Simulation summary

Crystal & Theory & Minimum adsorbate–surface Al–Ti distance [Å] & Nearest-neighbour distance from adsorbate Al to surface Al [Å] & Minimum adsorbate–surface N–Al distance [Å] & Minimum adsorbate–surface C–Al distance [Å] & Aluminum–nitrogen bond length in the adsorbate [Å] & Carbon–nitrogen bond length in the adsorbate [Å] \\
\hline
Al(N(CH3)2)Cp adsorbed on Al-terminated Al3Ti(110) & rev-vdW-DF2 & 2.61 & 2.74 & 2.04 & 2.55 & 1.98 & 1.48 \\